Computed values

formula  symmetry  functional  result
IrScLu  Pnma, no. 62  r2SCAN  cell volume per atom 21.0 Å3/atom
K2Te3  Pnma, no. 62  r2SCAN+rVV10  ΔHf -0.86 eV atom⁻¹
Pb2OClF  Cmme, no. 67  r2SCAN  ρ 7.65 g cm⁻³; energy relative to the most stable decomposition products -35 meV atom⁻¹; atomization energy per atom 3.90 eV atom⁻¹
Bi2Ti2CsN  P4/mmm, no. 123  PBEsol  bulk resistivity at room temperature 147.8 micro-ohm cm
chalcopyrite FeAgSe2  I-42d, no. 122  r2SCAN+rVV10  net magnetization 0.00 μ_B/atom
BeAgKF4  I-4, no. 82  r2SCAN+rVV10  net magnetization 0.00 μ_B/atom
Al20Ti36N21  P3m1, no. 156  r2SCAN  net magnetization 0.00 μ_B/atom
LiNaPo  P4/nmm, no. 129  r2SCAN+rVV10  cell volume per atom 26.4 Å3/atom